Computed values

We ran r2SCAN on SrCuScS3 [Cmcm] and found that its highest phonon frequency ω_max is 345 cm-1, its maximum ωLO(Γ) is 345 cm-1, its mean phonon frequency is 192 cm-1, its first-moment Debye temperature is 369 K, its maximum phonon gap is 0 cm-1 and its E_ZPE is 35.8 meV per atom.
We ran r2SCAN on CuInF5 [C2/c] and found that its highest phonon frequency ω_max is 664 cm-1, its maximum ωLO(Γ) is 664 cm-1, its mean phonon frequency is 263 cm-1, its first-moment Debye temperature is 505 K, its maximum phonon gap is 11 cm-1 and its E_ZPE is 48.9 meV per atom.